DFT results

Compound  Case  Functional  Remark  Result
O_i in a-In-Ga-Zn-O (In:Ga:Zn = 3:1:1)  charge -2, as an oxide ion, with O bonded to Ga at 1.96 Å, Zn at 2.23 Å, In at 2.23 Å, In at 2.23 Å  DFT-r2SCAN  a learned potential made the glass  highest harmonic LVM wavenumber of the defect in a rigid host 475 1/cm; Bader charge on that O atom -1.30 e
F_O in amorphous In-Ga oxide (In:Ga = 1:1)  charge +1, as a fluoride ion, with F bonded to Ga at 1.92 Å, In at 2.19 Å  DFT-r2SCAN  a learned potential made the glass  highest harmonic LVM wavenumber of the defect in a rigid host 443 1/cm; Bader charge on that F atom -0.80 e
interstitial F in amorphous In-Ga-Zn oxide (In:Ga:Zn = 1:4:1)  charge -1, as a fluoride ion, with F bonded to Ga at 1.83 Å, Zn at 2.46 Å  DFT-r2SCAN  a learned potential made the glass  highest harmonic LVM wavenumber of the defect in a rigid host 498 1/cm; Bader charge on that F atom -0.80 e
interstitial O in amorphous Ga-Zn oxide (Ga:Zn = 1:5)  charge -2, as an oxide ion, with O bonded to Zn at 1.93 Å, Zn at 1.97 Å, Zn at 2.00 Å, Zn at 2.00 Å  DFT-r2SCAN  a learned potential made the glass; a lower form exists  highest harmonic LVM wavenumber of the defect in a rigid host 540 1/cm; Bader charge on that O atom -1.27 e